DFT results

wurtzite Al0.86Sc0.14N(0001) sandwiched between short-circuited W-terminated WN(0001) electrodes, 8-cation-layer monodomain film, minority cations ordered in zigzag chains, sharp interfaces, NiAs-structure WN electrodes strained to the film lattice by PBEsol with a finer k-mesh on r²SCAN+rVV10 geometries (remark: the same calculation in HSE06 missed its lab check) -> EC − EF at the interface that the polarisation points away from 1.10 eV, n-type SBH (polarization into the interface) 1.81 eV, hole barrier Φh at the interface with negative bound polarization charge 2.31 eV, hole barrier height for polarization directed toward the interface 1.61 eV
short-circuited TiC(111)/wz-Zn0.67Mg0.33O(0001)/TiC(111) heterostructure with each electrode terminated by its Ti plane, single-domain film 8 cation planes thick, less abundant cation ordered in zigzag chains, TiC in the rock-salt structure strained to match the film by HSE06 band edges on the r²SCAN+rVV10 line-up (remark: this method missed its lab check; the electrode is strained by up to 6.1%; an interface reacted; carriers spilled into the film in r2SCAN+rVV10, so barriers and fields reflect a pinned band edge, not the interface) -> EC − EF at the interface that the polarisation points away from -0.59 eV, n-type SBH (polarization into the interface) 0.66 eV, hole barrier Φh at the interface with negative bound polarization charge 4.02 eV, hole barrier height for polarization directed toward the interface 2.76 eV
Au/o-ZrO2/Au stack in short circuit ((001)-oriented Pca2_1 film, (111)-oriented metal), single-domain slab with 8 cation planes, fcc gold strained to fit it, atomically abrupt interfaces, polarization measured from the cubic fluorite structure by LDA on r²SCAN+rVV10 geometries (remark: the same calculation in HSE06 missed its lab check; an electrode reconstructed) -> EC − EF at the interface that the polarisation points away from 2.33 eV, n-type SBH (polarization into the interface) 2.49 eV, hole barrier Φh at the interface with negative bound polarization charge 1.53 eV, hole barrier height for polarization directed toward the interface 1.37 eV
wurtzite-phase ZnO(0001) film with top and bottom IrAl(110) electrodes shorted together, idealized single-domain stack with sharp interfaces, film of 8 cation planes, its in-plane lattice imposed on IrAl (CsCl prototype) by PBEsol on r²SCAN+rVV10 geometries (remark: the same calculation in HSE06 missed its lab check; the electrode is strained by up to 6.5%; an electrode reconstructed; a band edge is near the Fermi level in r2SCAN+rVV10, so carriers may spill into the film) -> EC − EF at the interface that the polarisation points away from -0.72 eV, n-type SBH (polarization into the interface) -0.41 eV, hole barrier Φh at the interface with negative bound polarization charge 1.42 eV, hole barrier height for polarization directed toward the interface 1.12 eV
short-circuited CoSi2(111)/wz-Al0.86B0.14N(0001)/CoSi2(111) heterostructure with each electrode terminated by its Si plane, 8 cation planes, ordered alloy with zigzag chains of the minority cation, fluorite-type CoSi2 strained to the film, abrupt single-domain model by HSE06 band edges on the r²SCAN+rVV10 line-up (remark: this method missed its lab check; the electrode is strained by up to 7.1%; an electrode reconstructed) -> EC − EF at the interface that the polarisation points away from 2.86 eV, n-type SBH (polarization into the interface) 3.14 eV, hole barrier Φh at the interface with negative bound polarization charge 3.07 eV, hole barrier height for polarization directed toward the interface 2.79 eV
short-circuited CoSi2(111)/wz-Ga0.67Sc0.33N(0001)/CoSi2(111) heterostructure with each electrode terminated by its Si plane, 8 cation planes, ordered alloy with zigzag chains of the minority cation, fluorite-type CoSi2 strained to the film, abrupt single-domain model by PBEsol with a finer k-mesh on r²SCAN+rVV10 geometries (remark: the same calculation in HSE06 missed its lab check) -> EC − EF at the interface that the polarisation points away from 0.64 eV, n-type SBH (polarization into the interface) 1.21 eV, hole barrier Φh at the interface with negative bound polarization charge 2.42 eV, hole barrier height for polarization directed toward the interface 1.85 eV
Mo/o-HfO2/Mo stack in short circuit ((001)-oriented Pca2_1 film, (110)-oriented metal), 8 cation planes thick, bcc Mo strained to fit the film, abrupt single-domain model, polarization counted from cubic fluorite, with 1/2 O added and 1/2 H added for each outermost cation at its top interface, polarized toward the top interface by HSE06 band edges on the r²SCAN+rVV10 line-up (remark: this method missed its lab check) -> EC − EF at the interface that the polarisation points away from 2.29 eV, n-type SBH (polarization into the interface) 2.15 eV, hole barrier Φh at the interface with negative bound polarization charge 3.84 eV, hole barrier height for polarization directed toward the interface 3.98 eV
W/o-ZrO2/W stack in short circuit ((001)-oriented Pca2_1 film, (110)-oriented metal), 8 cation planes thick, bcc W strained to fit the film, abrupt single-domain model, polarization counted from cubic fluorite, with 1/2 F added for each outermost cation at its top interface, polarized away from the top interface by LDA on r²SCAN+rVV10 geometries (remark: the same calculation in HSE06 missed its lab check) -> EC − EF at the interface that the polarisation points away from 1.02 eV, n-type SBH (polarization into the interface) 1.55 eV, hole barrier Φh at the interface with negative bound polarization charge 2.79 eV, hole barrier height for polarization directed toward the interface 2.26 eV
short-circuited TiN(111)/Hf0.5Zr0.5O2(001)/TiN(111) capacitor with a polar Pca2_1 film and Ti-terminated electrodes, film 8 cation planes thick, ordered alloy, rock-salt TiN strained in-plane to the film, abrupt one-domain model, polarization measured against cubic fluorite, Pt-for-metal substitution in the electrode's first plane at the top interface, polarization toward the top interface by HSE06 band edges on the r²SCAN+rVV10 line-up (remark: this method missed its lab check; an electrode reconstructed) -> EC − EF at the interface that the polarisation points away from 1.55 eV, n-type SBH (polarization into the interface) 3.26 eV, hole barrier Φh at the interface with negative bound polarization charge 4.26 eV, hole barrier height for polarization directed toward the interface 2.55 eV
capacitor stack at 0 V (film: wurtzite Al0.67Sc0.33N (0001), both electrodes: Ru (0001)), 8 cation planes thick, ordered alloy with zigzag chains of the rarer cation, hcp Ru strained to fit the film, abrupt single-domain model, with 1/3 N added for each outermost cation at its top interface, polarized away from the top interface by HSE06 band edges on the r²SCAN+rVV10 line-up (remark: this method missed its lab check) -> EC − EF at the interface that the polarisation points away from 2.34 eV, n-type SBH (polarization into the interface) 2.04 eV, hole barrier Φh at the interface with negative bound polarization charge 1.81 eV, hole barrier height for polarization directed toward the interface 2.12 eV
short-circuited Rh(111)/Hf0.5Zr0.5O2(111)/Rh(111) capacitor with the film in the ferroelectric Pca2_1 phase, thickness = 10 cation planes, ordered alloy configuration, misfit strain applied to the fcc Rh electrodes, abrupt interfaces and a single domain assumed, polarization w.r.t. nonpolar cubic fluorite by PBEsol on r²SCAN+rVV10 geometries (remark: the same calculation in HSE06 missed its lab check) -> EC − EF at the interface that the polarisation points away from 1.80 eV, n-type SBH (polarization into the interface) 1.89 eV, hole barrier Φh at the interface with negative bound polarization charge 2.22 eV, hole barrier height for polarization directed toward the interface 2.13 eV
a shorted capacitor of wurtzite AlN (0001) between Ag(001) electrodes, 8 cation planes thick, fcc Ag strained to fit the film, abrupt single-domain model by LDA on r²SCAN+rVV10 geometries (remark: the same calculation in HSE06 missed its lab check; the electrode is strained by up to 7.0%; an electrode reconstructed) -> EC − EF at the interface that the polarisation points away from 3.53 eV, n-type SBH (polarization into the interface) 2.14 eV, hole barrier Φh at the interface with negative bound polarization charge 0.75 eV, hole barrier height for polarization directed toward the interface 2.14 eV
shorted metal/ferroelectric/metal capacitor with a tetragonal PbTiO3 (001) film (space group P4mm) between a SrO-ended SrRuO3(001) bottom contact and an Ag(001) top contact, 17 cation planes, TiO2-terminated, cubic perovskite SrRuO3 and fcc Ag electrodes strained to the film, abrupt single-domain model, P down, away from the top interface by PBEsol with a finer k-mesh on r²SCAN+rVV10 geometries (remark: the same calculation in HSE06 missed its lab check; the top electrode is strained by up to 5.0%; sensitive to the k-mesh; carriers spilled into the film in r2SCAN+rVV10, so barriers and fields reflect a pinned band edge, not the interface) -> EC − EF at the interface that the polarisation points away from 0.85 eV, n-type SBH (polarization into the interface) -0.31 eV, hole barrier Φh at the interface with negative bound polarization charge 0.77 eV, hole barrier height for polarization directed toward the interface 1.94 eV
(001)-oriented ferroelectric Hf0.5Zr0.5O2 film (Pca2_1) sandwiched between short-circuited NbN(001) electrodes, thickness: 8 cation planes, alloy: ordered, electrodes: NbN (B1) strained to the film, model: abrupt single-domain, P reference: cubic fluorite by TASK on r²SCAN+rVV10 geometries (remark: the same calculation in HSE06 missed its lab check; the electrode is strained by up to 6.6%; the film became distorted at an interface) -> n-type SBH (polarization into the interface) 1.46 eV
short-circuited VN(111)/wz-Al0.86B0.14N(0001)/VN(111) heterostructure with each electrode terminated by its N plane, single-domain film 8 cation planes thick, less abundant cation ordered in zigzag chains, VN in the rock-salt structure strained to match the film by HSE06 band edges on the r²SCAN+rVV10 line-up (remark: this method missed its lab check; an electrode reconstructed; an interface reacted; sensitive to spin) -> EC − EF at the interface that the polarisation points away from 3.89 eV, n-type SBH (polarization into the interface) 3.71 eV, hole barrier Φh at the interface with negative bound polarization charge 2.02 eV, hole barrier height for polarization directed toward the interface 2.19 eV
shorted capacitor of wurtzite Al0.67Sc0.33N (0001) on Pt(111) and under Ti(0001), 8 cation planes thick, ordered alloy with zigzag chains of the rarer cation, fcc Pt and hcp Ti strained to fit the film, single domain, polarized toward the top interface by TASK on r²SCAN+rVV10 geometries (remark: the same calculation in HSE06 missed its lab check; an electrode reconstructed; an interface reacted) -> EC − EF at the interface that the polarisation points away from 1.97 eV, n-type SBH (polarization into the interface) 1.20 eV, hole barrier Φh at the interface with negative bound polarization charge 1.65 eV, hole barrier height for polarization directed toward the interface 2.42 eV